DFT results

Li4CuAlSe4 in I-42m
functional: r2SCANh
net magnetic moment: 0.00 μB/atom

CsGaCl4 (caesium tetrachlorogallate) in I41/amd
functional: PBE
net magnetic moment: 0.00 μB/atom

Au8Mg7Zr in Pm-3m
functional: r²SCAN
net magnetic moment: 0.00 μB/atom

Ru3Ta in Pm-3m
functional: r²SCAN
net magnetic moment: 0.00 μB/atom

LaRhSb in P63/mmc
functional: r²SCAN
net magnetic moment: 0.00 μB/atom

Au2BaO4Th in C2/m
functional: HSE06
net magnetic moment: 0.00 μB/atom

AlAs2K2NaO6 in P-3m1
functional: r²SCAN
net magnetic moment: 0.00 μB/atom

delta′-LiAl3 in Pm-3m
functional: PBE
net magnetic moment: 0.00 μB/atom